First-principles data

When gaseous Al(MeCp) is calculated with PBE0-D3(BJ), the dipole moment is 1.36 D, the HOMO energy is -5.90 eV, the computed HOMO-LUMO gap is 5.59 eV, the zero-point energy is 293.2 kJ/mol and the standard entropy at 298 K is 337 J/(mol K).

We ran ωB97M(2) with measured sublimation enthalpies on the reaction MoCp(CO)2(NO)(g) + 3 NH3(g) → Mo(s) + 4 HCN(g) + 3 CO(g) + 5 H2(g) (remark: the same calculation in ωB97M-V missed its lab check) and found that its reaction enthalpy at 298 K is 6.23 eV.

We ran optB88-vdW//rev-vdW-DF2 on Rh(C2H5)F3 on the Al/Rh-terminated (110) surface of RhAl (remark: the same calculation in rev-vdW-DF2 missed its lab check) and found that its formation energy (against Rh(s), CH4(g), HF(g) and H2(g)) is -0.62 eV.

We ran r2SCAN on an H atom (neighbours Ga at 1.56 Å (which has 3 O); nearest O at 2.28 and 2.43 Å) at interstitial H (charge -1; as H on metal; nearest metals Ga at 1.6 Å, In at 2.5 Å, In at 2.5 Å, Zn at 2.6 Å and Ga at 2.6 Å) in underdense amorphous InGaZnO4 of density 5.53 g/cm³ (remark: such values missed their lab check, which had only other elements; a learned potential made the glass; usually not the lowest form at this charge) and found that its quadrupole coupling C_Q of ²H is 0.075 MHz and its field-gradient asymmetry η is 0.07.

When an In atom (bonded to 5 O; 2.16 Å from the defect) at an O vacancy (charge 0; the missing O was bonded to 2 In and 2 Zn; nearest metals Zn at 1.7 Å, In at 2.2 Å, In at 2.6 Å, Zn at 3.0 Å and Ga at 3.1 Å) in amorphous mixed oxide of indium, gallium and zinc in the atomic proportions 1:1:2 is calculated with r2SCAN (remark: such values missed their lab check, which had only other elements; a learned potential made the glass), the quadrupole coupling C_Q of ¹¹⁵In is -177 MHz and the field-gradient asymmetry η is 0.27.

We ran HSE06 on the polar Pca2₁ phase of ZrO2 with 3.12 cat.% Gd and F on 1.56% of anion sites (stress-free, one quasi-random Zr31GdO63F cell, single domain, axis 1 the long one and 3 along the polarization as counted from fluorite) (remark: not checked against measurements) and found that its elastic constant C11 is 343 GPa, its elastic constant C22 is 397 GPa, its elastic constant C33 is 390 GPa, its elastic constant C23 is 130 GPa, its elastic constant C13 is 99 GPa and its elastic constant C12 is 132 GPa.

We ran r2SCAN+rVV10 on a rutile cell of 8 TiO2 formula units in which 1 Al and 1 V occupy Ti sites (lowest arrangement found, stress-free, space group P1) (remark: not checked against measurements) and found that its mean bond length of Ti is 1.933 Å, its shortest bond of Ti is 1.801 Å, its effective coordination number of Ti is 5.5, its largest displacement of Ti from its ideal site is 0.24 Å, its mean bond length of V is 1.798 Å and its shortest bond of V is 1.714 Å.

When substitutional Mo on one Si site 4.2 Å below the Si-terminated TaSi2(10-12) surface is calculated with BEEF-vdW on rescaled rev-vdW-DF2 geometries (remark: the same calculation in rev-vdW-DF2 missed its lab check on pure metals), the substitution energy (Mo taken from solid Mo, Si returned to solid Si) is 2.11 eV.

We ran HSE06 on r2SCAN+rVV10 geometries on the 180° domain boundary on (10-10) in wurtzite ZnO (the zigzag inversion boundary IDB*, at -1% biaxial strain across the polar axis) (remark: not checked against measurements) and found that its wall energy is 152.2 mJ/m² and its barrier for the whole wall to move one step is 262.6 mJ/m².

When the reaction [C6H6N]* + Mo(C6H6)2 → [C6H6N]Mo(C6H6)* + C6H6 at a full inhibitor layer of aniline (bound by aniline + OH* → C6H6N* + H2O; 4.5 per nm²), less one molecule per cell, on amorphous Al2O3 with 7.2×10¹⁴ OH/cm² (1.11 nm² cell, gas at 10 Pa) is calculated with transition-state theory on optB88-vdW//r2SCAN+rVV10 (remark: not checked against measurements; a structure isn't fully relaxed; from a constrained structure, not a true saddle; one patch of a glass that a learned potential made; the slab has a lower form; the true top may be higher; with estimated vibrations), the log10 of the net rate per site in s⁻¹, ignoring competing reactions (150 °C) is -18.2, the log10 of the net rate per site in s⁻¹, ignoring competing reactions (250 °C) is -14.5 and the log10 of the net rate per site in s⁻¹, ignoring competing reactions (350 °C) is -12.0.

We ran rev-vdW-DF2 on the reaction TaH2(Cp)* → TaH2* + (Cp)* on N-terminated ε-TaN(10-11) (remark: a much lower path may exist; DFT didn't follow the whole path) and found that its Ta-C distance in the transition state (breaking bond) is 3.30 Å, its magnitude of the transition state's imaginary frequency (rigid slab) is 40 cm-1, its net Bader charge on the adsorbate in the transition state is -0.15 e and its zero-point correction to the forward barrier is -0.11 eV.

We ran r2SCAN + a Boltzmann-Landauer line model on a polycrystalline L12 Al3Sc interconnect line with a 1 nm nonconducting liner (trench twice as deep as wide, 295 K, diffuse walls, grain length three times the conductor's width) (remark: not checked against measurements; some of the line model's inputs missed their lab checks; the grain boundaries' resistance may depend on the cell) and found that its resistance per length (12 nm wide trench) is 928 Ω/μm.

When H2O⁺ formation by elimination of neutral WCl5 from gas-phase WCl5(OH2)⁺ is calculated with ωB97M-V//ωB97X-D3(BJ) (remark: not checked against measurements; a structure keeps a stray imaginary mode), the dissociation energy at 0 K is 4.70 eV.

We ran optB88-vdW//rev-vdW-DF2 on the surface reaction C2H5(a) → C2H4(a) + H(a) on the Al termination of RuAl(100) in the presence of 9.3 preadsorbed Al atoms per nm² (1.07 nm² cell) (remark: not checked against measurements) and found that its reaction energy (each species adsorbed separately) is 0.47 eV.

We ran scalar-relativistic LDA on a pair of neutral Cl and Pt atoms in vacuum (lowest electronic state found, relative to the separate atoms) (remark: not checked against measurements) and found that its interaction energy (0.7 Å apart) is 596.4 eV, its interaction energy (0.8 Å apart) is 356.0 eV and its interaction energy (0.9 Å apart) is 213.8 eV.

We ran r2SCAN on layered hexagonal (held flat) GaN with B on 16.7% of the cation sites (stress-free, one quasi-random Ga40B8N48 cell) (remark: the same calculation in HSE06 missed its lab check) and found that its computed band gap (counting any defect levels) is 2.1 eV.

When a 4-atom Al cluster on α-cristobalite SiO2(101) with 4.9 F per nm² (unreacted with the surface) is calculated with r2SCAN+rVV10 (remark: this method missed its lab check; rests on an intact structure that is metastable against reacting with the surface), the energy of the heaped or upright form less the flat-lying form is 0.04 eV.

When acid hydrolysis of the Si–O bond in the low-k organosilicate cluster model Si(OSiH3)2(CH3)-OSiH3 by aqueous H3O⁺ (3 further explicit waters, etchant at 1 mol/L, associative path) is calculated with B3LYP-D4/C-PCM (remark: this method missed its lab check; probably too high, as the hydronium must stay beside the bond), the Gibbs energy rise at 25 °C (between the two points that set ωB97M-V's barrier) is 104.1 kJ/mol.

We ran rev-vdW-DF2 on the CH3CH2CHC* → CH3CHCHC* + H* step on the Al-terminated γ-TiAl(110) slab and found that its C-H distance in the transition state (breaking bond) is 1.76 Å, its magnitude of the transition state's imaginary frequency (rigid slab) is 673 cm-1, its net Bader charge on the adsorbate in the transition state is -2.32 e and its zero-point correction to the forward barrier is -0.18 eV.

When a Ni substitutional on Mg (Ni(Mg)) in magnesium oxide (MgO) [#225] (neutral, 2 unpaired electrons, 1e20 defects/cm³) is calculated with HSE06 (partly with r2SCAN force constants) + T-matrix and Boltzmann transport (remark: the same calculation in r2SCAN missed its lab check; leaves out scattering by the defect's spin or reorientation), the mean phonon-defect scattering rate (2 THz) is 0.23 ns⁻¹, the mean phonon-defect scattering rate (3 THz) is 1.5 ns⁻¹, the mean phonon-defect scattering rate (4 THz) is 6.8 ns⁻¹, the mean phonon-defect scattering rate (6 THz) is 110 ns⁻¹, the mean phonon-defect scattering rate (8 THz) is 45 ns⁻¹ and the mean phonon-defect scattering rate (12 THz) is 23 ns⁻¹.

When an adatom of Co on free-standing monolayer 2H-MoTe2 is calculated with rev-vdW-DF2 (remark: the same atoms are lower as another defect; not checked against measurements), the formation energy when neutral (from hcp Co) is 2.80 eV.

When an O atom (in C5H7O2; bonded to C, and to Ru of the surface; O-C 1.31 Å, O-surface Ru 2.03 Å) of the adsorbed product of the step Cu(acac)2 → Cu(acac)* + acac* on bare Ru(0001) slab (coverage 0.99 per nm²) is calculated with PBEsol ΔSCF on r2SCAN+rVV10 geometries (remark: not checked against measurements; the product may have lower forms), the core-level O 1s binding-energy shift (relative to O bonded to 2 H in gaseous H2O, after adding the adsorbate-free surface's work function) is -4.04 eV.

We ran r2SCAN+rVV10 on one Cs atom on defect-free freestanding single-layer 1H-MoS2 (remark: this method missed its lab check) and found that its binding energy (at its deepest site, against the free atom, positive if bound) is 2.18 eV, its energy relative to the free atom (at the transition state for passing through) is 11.87 eV, its energy relative to bulk Cs (at its deepest site) is -1.40 eV and its energy relative to bulk Cs (at the transition state for passing through) is 12.65 eV.

When wurtzite GaN with Sc on 41.7% of the cation sites ((0001) film at +1% biaxial strain, one quasi-random Ga28Sc20N48 cell, uniform polarization reversal through the layered hexagonal structure) is calculated with r2SCAN+rVV10 (remark: not checked against measurements), the switching barrier is 203.7 meV per formula unit and the energy of the reversed state relative to the start, with the dopants left in place is -1.5 meV per formula unit.

We ran r2SCAN + SOC + Boltzmann transport with a constant mean free path on body-centered cubic mercury (r2SCAN structure) (remark: the same calculation in r2SCAN missed its lab check; the lattice has imaginary phonons at 295 K in one or more functionals) and found that its apparent carrier density from the size of the mean Hall coefficient at 295 K is 0.853 ×10²² cm⁻³ and its Hall mobility at 295 K per nm of mean free path is 3.25 cm²/(V s).

When B2 ScRh [Pm-3m] (r2SCAN structure) is calculated with PBEsol + Boltzmann transport with a constant relaxation time (remark: the same calculation in r2SCAN missed its lab check on Hall coefficients for a constant mean free path), the ordinary weak-field Hall coefficient at 295 K (negative if electron-like) is 3.97 ×10⁻¹⁰ m³/C.

We ran B2GP-PLYP-D3(BJ)//ωB97X-D3(BJ) on electron-impact ion-pair formation from gas-phase FeOCl giving FeO⁺ and Cl⁻ (remark: not checked against measurements; a ground state's spin is unsure) and found that its thermochemical threshold energy at 0 K is 9.04 eV.

When EtCOOH adsorbed on bare NiAl(110) (coverage 1.08 per nm², intact) is calculated with r2SCAN+rVV10, the deformation energy of the surface is 0.09 eV, the deformation energy of the adsorbate is 0.17 eV, the interaction energy of the deformed adsorbate and surface is -1.27 eV and the nonlocal dispersion term of the adsorption energy is -0.27 eV.

We ran r2SCAN on O_i in a-Ga-Zn-O (Ga:Zn = 1:1) (at a site where it rests at charge 0 as a peroxide ion, with O bonded to Ga at 1.91 Å, Zn at 2.00 Å, and O bonded to Ga at 1.89 Å, Zn at 2.32 Å, Fermi level at the conduction band minimum, against ½O2) (remark: a learned potential made the glass; not checked against measurements, and a related check on crystals missed; a single hole may be bound too weakly; one site in one model; a lower form of another sort isn't counted) and found that its formation energy (charge -1) is -0.13 eV.

We ran rev-vdW-DF2 on an adlayer of NH2 on Sc/Si-terminated ScSi(010) (axes c < a < b) (1.16 nm² cell) and found that its work function (6.9 per nm²) is 2.95 eV and its mean Bader charge per adsorbate (6.9 per nm²) is -0.70 e.

When the fragmentation of gaseous Al(SiH3)3 into Al(SiH3)2 and SiH3⁻ upon electron capture is calculated with CCSD(T)//ωB97X-D3(BJ) (remark: not checked against measurements), the thermochemical threshold energy at 0 K is 1.51 eV.

When Al on Hf's site next to Al on Hf's site in monoclinic HfO2 [P21/c] (charge 0, atom: Hf with 6 O at 1.98 to 2.24 Å, 3.6 Å from the defect) is calculated with r2SCAN, the Bader charge of Hf (ground state) is 2.61 e and the change in the Bader charge of Hf (from the perfect crystal) is -0.04 e.